DFT results

According to ωB97X-D3(BJ), gaseous TiCl4(PMe3)⁺ (doublet, cation of: tetrachloro(trimethylphosphine)titanium) has a zero-point energy of 3.276 eV.